Calculated properties

| formula | space group | functional | minimum nearest-neighbour distance for Ge [Å] |
|---|---|---|---|
| GeC | Cm | PBE | 1.962 |